Crystal & Case & Functional & Remark & Result \\
\hline
α-cristobalite SiO2(101) with 4.9 single silanols per nm² & N atom (in C4H13N2OV; bonded to 2 C and V; one of 2 alike) of the adsorbed product of the step O-V(NMe2)3* + H2O → O-V(NMe2)2(OH)* + HNMe2 (earlier: V(NMe2)4 binds at O-H and loses NMe2 as HNMe2), coverage 0.61 per nm² & r2SCAN+rVV10 & the product may have lower forms & smallest bond length d(N–C) 1.44 Å; d$_{max}$(N–C) 1.46 Å; bonded N–V distance 1.82 Å; vertical offset Δz from the highest non-H atom of the pre-adsorption surface 2.6 Å \\
OH-terminated m-ZrO$_2$($\bar{1}$11) (4.5 bridging OH nm⁻²) & N atom (bonded to 2 C and Hf; one of 2 alike) of intact adsorbed Hf(NEtMe)4, coverage 0.75 per nm² & r2SCAN+rVV10 & at best metastable, as a reacted form is lower; a bond of the surface opens & smallest bond length d(N–C) 1.45 Å; d$_{max}$(N–C) 1.46 Å; bonded N–Hf distance 2.08 Å; vertical offset Δz from the highest non-H atom of the pre-adsorption surface 3.6 Å \\
bare Si(100) p(2×2) surface with tilted dimers & N atom (bonded to 2 C and Si, and to Si of the surface; one of 2 alike) of intact adsorbed SiH2(NEt2)2, coverage 0.42 per nm² & r2SCAN+rVV10 & partly dissociated, with a bond stretched by over 18%; at best metastable, as a reacted form is lower & smallest bond length d(N–C) 1.49 Å; d$_{max}$(N–C) 1.50 Å; bonded N–Si distance 2.15 Å; adsorbate–surface N–Si bond length 1.88 Å; vertical offset Δz from the highest non-H atom of the pre-adsorption surface 1.4 Å \\
Si0.5Ge0.5(100)-(2×1), with one H on each dimer atom & N atom (in C6H18N3Ti; bonded to 2 C and Ti; one of 3 alike) of the adsorbed product of the step Si-H* + Ti(NMe2)4 → Si-Ti(NMe2)3* + HNMe2, coverage 0.82 per nm² & r2SCAN+rVV10 & one random arrangement of the alloy; the product may have lower forms & smallest bond length d(N–C) 1.44 Å; d$_{max}$(N–C) 1.45 Å; bonded N–Ti distance 1.88 Å; vertical offset Δz from the highest non-H atom of the pre-adsorption surface 3.7 Å \\